DFT results

Compound  Symmetry  System  Theory  Remark  Result
RbTi2PCl6  P4/mmm  -  PBEsol  doubtful  density of states within about 0.2 eV of the Fermi energy 0.610 states/eV per atom; maximum atom-resolved spin moment 1.108 μ_B
La2CoHfO6  Fm-3m  on the lattice of La2CoTiO6  r²SCAN  -  density of states within about 0.2 eV of the Fermi energy 0.271 states/eV per atom; electron spin polarization in an energy window around EF 90.36 %; maximum atom-resolved spin moment 0.966 μ_B
Mn6In2CN  P4/mmm  -  PBEsol  -  density of states within about 0.2 eV of the Fermi energy 0.809 states/eV per atom; electron spin polarization in an energy window around EF -27.50 %; maximum atom-resolved spin moment 1.237 μ_B
YNi2B2C  I4/mmm  -  WC  doubtful  density of states within about 0.2 eV of the Fermi energy 0.474 states/eV per atom
ZrTi3N4  R-3m  (0001) biaxial strain, ε = +3%  LDA  -  density of states within about 0.2 eV of the Fermi energy 0.427 states/eV per atom
Cs4Ge3S3  Fmm2  in the Cs4Si3S3 lattice  r²SCAN  doubtful  density of states within about 0.2 eV of the Fermi energy 0.262 states/eV per atom
ZrTiN2  P4/mmm  +3% uniaxial strain along [001]  r²SCAN  -  density of states within about 0.2 eV of the Fermi energy 0.435 states/eV per atom; Fermi-surface average of vF 7.063 10⁵ m/s; strain-induced change in total energy 14.05 meV per atom; stress along the uniaxial loading direction (positive for tension) 13.26 GPa
Sr2HfMnO6  P4/mmm  in the Sr2HfTiO6 lattice  WC  doubtful  density of states within about 0.2 eV of the Fermi energy 0.192 states/eV per atom; electron spin polarization in an energy window around EF 62.65 %
CuAl  Pm-3m  -  PBE  -  density of states within about 0.2 eV of the Fermi energy 0.343 states/eV per atom; Fermi-surface average of vF 8.944 10⁵ m/s
Ni2SeO  P4/mmm  P = 5 GPa  LAK  -  density of states within about 0.2 eV of the Fermi energy 0.253 states/eV per atom; Fermi-surface average of vF 5.408 10⁵ m/s; electron spin polarization in an energy window around EF -34.44 %; maximum atom-resolved spin moment 1.587 μ_B
Ga2InC2  I4/mmm  -  PBEsol  -  density of states within about 0.2 eV of the Fermi energy 0.433 states/eV per atom
TaOTe  Cmmm  -  PBE  -  density of states within about 0.2 eV of the Fermi energy 0.618 states/eV per atom; GH 59.06 GPa; Young's modulus (Voigt–Reuss–Hill average) 154.1 GPa
Be2NiCo  Fm-3m  -  PBEsol  -  density of states within about 0.2 eV of the Fermi energy 0.368 states/eV per atom; Fermi-surface average of vF 4.952 10⁵ m/s
ZrTaInC  P-6m2  -  r²SCAN  -  density of states within about 0.2 eV of the Fermi energy 0.346 states/eV per atom
FeCuZnAl  P4mm  P = 8 GPa  PBE  -  density of states within about 0.2 eV of the Fermi energy 0.526 states/eV per atom; Fermi-surface average of vF 3.641 10⁵ m/s; electron spin polarization in an energy window around EF -29.67 %; maximum atom-resolved spin moment 2.024 μ_B
NiPd  Pm-3m  at 1.5 GPa  PBEsol  -  density of states within about 0.2 eV of the Fermi energy 1.497 states/eV per atom; Fermi-surface average of vF 2.910 10⁵ m/s; maximum atom-resolved spin moment 0.715 μ_B